Computed values

| Crystal | Space group | Method | Result | experiment |
|---|---|---|---|---|
| CsRu2Sb2 (cesium ruthenium antimonide) | I4/mmm | DFT (r2SCAN) | volumetric mass density 6.78 g/cm³; formation energy with respect to competing phases 104 meV/atom; cohesive energy (E_coh) 3.90 eV/atom; density of states at the Fermi level 0.65 per eV per atom | - |
| HgBe2Te3 (mercury beryllium telluride) | I-4m2 | r2SCAN+rVV10 | volumetric mass density 6.37 g/cm³; cohesive energy (E_coh) 2.98 eV/atom | - |
| Ta2NbCo3Si3 (tantalum niobium cobalt silicide) | Imm2 | DFT (r2SCAN) | volumetric mass density 9.05 g/cm³; formation energy with respect to competing phases 63 meV/atom; cohesive energy (E_coh) 6.23 eV/atom | - |
| Al2Te3 | P61 | DFT (r2SCAN) | volumetric mass density 4.48 g/cm³; formation energy with respect to competing phases 48 meV/atom; cohesive energy (E_coh) 3.31 eV/atom | Al2Te3 (defect wurtzite): density 4.5 g/cm³; Al2Te3 (phase not stated): cohesive energy 3.36 eV per atom (heats of formation) |
| rock-salt zirconium monophosphide | - | DFT (r2SCAN) | volumetric mass density 5.48 g/cm³; formation energy with respect to competing phases 44 meV/atom; cohesive energy (E_coh) 6.05 eV/atom; density of states at the Fermi level 0.45 per eV per atom | density 5.43 g/cm³ (α, X-ray) |
| Cd2TeSe | P-4m2 | r2SCAN+rVV10 | volumetric mass density 5.71 g/cm³; formation energy with respect to competing phases 15 meV/atom; cohesive energy (E_coh) 2.57 eV/atom | - |
| Pb2O3 (lead sesquioxide) | R-3 | DFT (r2SCAN) | volumetric mass density 8.61 g/cm³; formation energy with respect to competing phases 30 meV/atom; cohesive energy (E_coh) 3.91 eV/atom | Pb2O3 (P21/c): density 10.05 g/cm³ (298 K) |
| TcP (technetium phosphide) | Pnma | DFT (r2SCAN) | volumetric mass density 7.91 g/cm³; formation energy with respect to competing phases -49 meV/atom; cohesive energy (E_coh) 5.46 eV/atom; density of states at the Fermi level 0.69 per eV per atom | - |
| CdIn2Se4 (cadmium indium selenide) | P4_122 | r2SCAN+rVV10 | volumetric mass density 5.92 g/cm³; formation energy with respect to competing phases 45 meV/atom; cohesive energy (E_coh) 3.16 eV/atom | CdIn2Se4 (P-42m): density 5.54 g/cm³ (direct experimental density, not x-ray) |
| Sc-Cu compound Sc6Cu23 | Fm-3m | DFT (r2SCAN) | volumetric mass density 7.17 g/cm³; formation energy with respect to competing phases 27 meV/atom; cohesive energy (E_coh) 4.10 eV/atom; density of states at the Fermi level 0.61 per eV per atom | - |
| Mo2NbRuIn17O36 | P1 | DFT (r2SCAN) | volumetric mass density 6.91 g/cm³; cohesive energy (E_coh) 4.79 eV/atom | - |
| Mn2FeNbO6 (manganese iron niobium oxide) | R3 | r2SCAN+U+rVV10 | volumetric mass density 5.32 g/cm³; formation energy with respect to competing phases 32 meV/atom | - |